DFT results

formula & space group & case & theory & result \\
\hline
Cu3NbSeS3 & R3m & holes & HSE06 + spin-orbit coupling & peak thermoelectric power factor per relaxation time at 300 K for a thermopower magnitude of 100 μV/K or more 11 ×10¹⁰ W/(m K² s) \\
MgNi3B2 & P6422 & - & r²SCAN & Drude plasma frequency in the a direction 1.4 eV; Drude plasma energy ħω_p in the c direction 2.2 eV \\
Dy2O2(CN2) & P-3m1 & - & r²SCAN & square root of the c-axis mean-square displacement (MSD) of N at 298 K 0.074 Å; rms vibrational amplitude of nitrogen in a direction perpendicular to c at 298 K 0.109 Å \\
CsLiSeO4 & P31c & - & r²SCAN & mean force-constant self-term for Cs 38 N/m; mean force-constant self-term for Li 64 N/m; mean force-constant self-term for Se 976 N/m; mean force-constant self-term for O 260 N/m \\
NiPt3 & P4/mmm & - & r²SCAN & dν/dP of the highest-wavenumber mode 2.4 cm-1/GPa; mode gamma of the highest-energy phonon 2.45; lowest Grüneisen parameter among modes from 50 cm-1 upward 2.45; B 252 GPa \\
BaCu8As4 & I4/m & - & GGA-PBEsol & intraband plasma frequency Ωp 3.4 eV; rms Fermi velocity √⟨v_F²⟩ 0.46 ×10⁶ m/s; ħω_ln 12 meV; root-mean-square phonon energy ħω_2 weighted by electron–phonon coupling 15 meV; λ⟨ω²⟩ 74 meV²; phonon energy at which the cumulative electron-phonon coupling λ(ω) reaches half its total 12 meV \\
CuAl2-type Ta2Ni & I4/mcm & - & r²SCAN & average phonon frequency of the Ta atoms 123 1/cm; average phonon frequency of the Ni atoms 238 1/cm \\
hexagonal magnesium boron nitride & - & hole transport & HSE06 + spin-orbit coupling & Seebeck coefficient α for a doping density of 1e+18/cm³ at 600 K 778 μV/K; Seebeck coefficient α for a doping density of 1e+19/cm³ at 600 K 580 μV/K; Seebeck coefficient α for a doping density of 1e+20/cm³ at 600 K 382 μV/K; Seebeck coefficient α for a doping density of 1e+21/cm³ at 600 K 185 μV/K \\